{"compound": "elemental silver", "space_group": "R-3m", "system": "(0001) facet, 4.7 Å thin film", "method": "PET-OMAD-S (machine-learned potential)", "surface energy [J/m2]": 0.97, "experiment": "Ag (Fm-3m): mean surface energy 1.14 J/m² (crystal-vapor)"}
{"compound": "Al3 Ga1 O6", "space_group": "R-3", "system": "(11-20) facet, 9.7 Å thin film", "method": "PET-OMAD-S (machine-learned potential)", "surface energy [J/m2]": 1.68}
{"compound": "VMnB8", "space_group": "P2/m", "system": "(110) surface, 9.8 Å film", "method": "DFT (PBE)", "remark": "doubtful", "surface energy [J/m2]": 2.07}
{"compound": "As1 Nb2 P1", "space_group": "Imm2", "system": "(010) facet, 6.8 Å thin film", "method": "CHGNet 0.3.0 (machine-learned potential)", "surface energy [J/m2]": 1.41}
{"compound": "rutile chromium dioxide", "space_group": "P42/mnm", "system": "(100) facet, 11.0 Å thin film", "method": "DFT (PBEsol)", "surface energy [J/m2]": 1.14}
{"compound": "ThCr2Si2-type BaCo2As2", "system": "(101) facet, 11.4 Å thin film", "method": "DFT (PBE)", "surface energy [J/m2]": 0.82}
{"compound": "Al2 As1 Ga1 P2", "space_group": "Imm2", "system": "(010) facet, 7.8 Å thin film", "method": "DFT (PBEsol)", "surface energy [J/m2]": 0.89}
{"compound": "rock-salt rubidium bromide", "space_group": "Fm-3m", "system": "(110) facet, 12.4 Å thin film", "method": "DFT (PBE)", "surface energy [J/m2]": 0.19}
{"compound": "4H-zinc sulphide", "system": "(10-10) facet, 10.0 Å thin film", "method": "DFT (r2SCAN)", "remark": "doubtful: it includes the strain energy of another functional's geometry", "surface energy [J/m2]": 0.62}
{"compound": "aluminium niobate", "space_group": "Cmmm", "system": "(010) facet, 12.9 Å thin film", "method": "revPBE", "remark": "doubtful: it includes the strain energy of another functional's geometry", "surface energy [J/m2]": 0.08}
{"compound": "Ga1 In1 P2", "space_group": "P3m1", "system": "(11-20) facet, 4.0 Å thin film", "method": "PET-OMat-S (machine-learned potential)", "surface energy [J/m2]": 0.45}
{"compound": "rutile-type ZrO2", "space_group": "P42/mnm", "system": "(001) surface, 4.8 Å film", "method": "DFT (PBE)", "remark": "doubtful: it includes the strain energy of another functional's geometry", "surface energy [J/m2]": 2.01, "experiment": "ZrO2 (phase not stated): mean surface energy 0.6 J/m²"}
{"compound": "Al1 Ga1 N2", "space_group": "P3m1", "system": "(11-20) facet, 7.9 Å thin film", "method": "DFT (LDA)", "remark": "doubtful: it includes the strain energy of another functional's geometry", "surface energy [J/m2]": 2.24}
{"compound": "Ba1 Bi1 Br1 O2", "space_group": "I4mm", "system": "(100) facet, 4.1 Å thin film", "method": "MACE-MPA-0+D3(BJ) (machine-learned potential)", "surface energy [J/m2]": 0.57}
{"compound": "Ge2 Ni1 Zr1", "space_group": "Pmn21", "system": "(100) facet, 5.9 Å thin film", "method": "RPBE", "remark": "doubtful: it includes the strain energy of another functional's geometry", "surface energy [J/m2]": 0.92}
{"compound": "Ge1 O4 Si1", "space_group": "P-421m", "system": "(001) facet, 16.7 Å thin film", "method": "DFT (LDA)", "remark": "doubtful: it includes the strain energy of another functional's geometry", "surface energy [J/m2]": 2.97}